{"formula": "TiMoGe2Si2", "sg": "No. 5", "xc": "DFT-PBEsol", "remark": "doubtful: it includes the strain energy of another functional's geometry", "ΔH_f [eV/atom]": -0.45}
{"formula": "AgSb", "sg": "No. 194", "xc": "DFT (r2SCAN)", "remark": "doubtful: it includes the strain energy of another functional's geometry", "ΔH_f [eV/atom]": 0.13}
{"formula": "Ti2GeSi3", "sg": "No. 5", "xc": "DFT (LDA)", "ΔH_f [eV/atom]": -0.61}
{"formula": "HfZr3Se8", "sg": "No. 111", "xc": "DFT (LDA)", "remark": "doubtful: it includes the strain energy of another functional's geometry", "ΔH_f [eV/atom]": -1.09}
{"formula": "TiCoSi", "sg": "No. 189", "xc": "PET-OMat-S (machine-learned potential)", "ΔH_f [eV/atom]": -0.78}
{"formula": "ScGaAl4N6", "sg": "No. 8", "xc": "DFT-PBEsol", "ΔH_f [eV/atom]": -1.39}
{"formula": "NbTaC2", "sg": "P4/mmm", "xc": "DFT-PBEsol", "ΔH_f [eV/atom]": -0.66}
{"formula": "Ga4AsSb3", "sg": "P-43m", "xc": "DFT (r2SCAN)", "ΔH_f [eV/atom]": -0.27}
{"formula": "Re4S3Se2Te3", "sg": "No. 156", "xc": "DFT-PBEsol", "remark": "doubtful: it includes the strain energy of another functional's geometry", "ΔH_f [eV/atom]": -0.05}
{"formula": "Ta5NbC6", "sg": "No. 47", "xc": "DFT-PBE", "ΔH_f [eV/atom]": -0.66}
{"formula": "scandium tantalate", "sg": "No. 2", "xc": "DFT-PBEsol", "ΔH_f [eV/atom]": -3.29}
{"formula": "HfTiN", "sg": "No. 65", "xc": "DFT-PBE", "ΔH_f [eV/atom]": -1.29}
{"formula": "PbMnI4", "sg": "No. 166", "xc": "PBE+D3(BJ)", "ΔH_f [eV/atom]": -0.83}
{"formula": "NbReS2Se2", "sg": "P3m1", "xc": "DFT (LDA)", "ΔH_f [eV/atom]": -0.79}
{"formula": "Ba3HfZr2O9", "sg": "No. 65", "xc": "DFT-PBEsol", "ΔH_f [eV/atom]": -3.43}
{"formula": "PtNi3Ge2Si2", "sg": "Pm", "xc": "MACE-MPA-0 (machine-learned potential)", "ΔH_f [eV/atom]": -0.42}